{"formula": "the Si adatom on Si-terminated C40 NbSi2(10-11)", "case": "top atoms shifted to the lowest form found in the cut's own cell", "xc": "r2SCAN + transition-state theory with r2SCAN vibrations", "remark": "this method missed its lab check on pure metals' adatoms; this form of the face wouldn't be stable in equilibrium", "log10 of the defect's own diffusion coefficient in cm²/s at 300 °C (along [010])": -6.0}
{"formula": "the Si vacancy on Si-terminated ThSi2-type LaSi2(112)", "case": "ideal cut, lowest-energy termination", "xc": "PBEsol + transition-state theory with r2SCAN vibrations", "remark": "the same calculation in r2SCAN missed its lab check on pure metals' adatoms; a lower path may exist; this ideal face wouldn't be stable in equilibrium", "log10 of the defect's own diffusion coefficient in cm²/s at 300 °C (along [-110])": -31.4, "log10 of the surface mass-transport diffusivity δD in cm³/s at 100 °C (along [-110], stoichiometric crystal)": -69.1, "log10 of the surface mass-transport diffusivity δD in cm³/s at 300 °C (along [-110], stoichiometric crystal)": -47.9, "log10 of the surface mass-transport diffusivity δD in cm³/s at 400 °C (along [-110], stoichiometric crystal)": -41.9}